{"compound": "BeO", "space_group": "P42/mnm", "observed": "BeO (hexagonal, P63mc): refractive index = 1.72 (at 589 nm); BeO (wurtzite, P63mc): exciton binding energy = 175 meV", "method": "HSE06+BSE", "binding energy of the first direct exciton [eV]": 0.934, "photon energy at which the absorption coefficient reaches 10 μm⁻¹ [eV]": 8.202, "spectral reflectance at 589 nm [%]": 6.890, "optical constant n at 589 nm": 1.712, "optical constant n at 193 nm": 1.903, "extinction coefficient κ (λ = 193 nm)": 0.000}
{"compound": "NaLiTe(100) surface", "space_group": "P4/nmm", "system": "6.7 Å film", "method": "G0W0+BSE", "binding energy of the first direct exciton [eV]": 0.886, "energy of the first bright exciton [eV]": 2.985}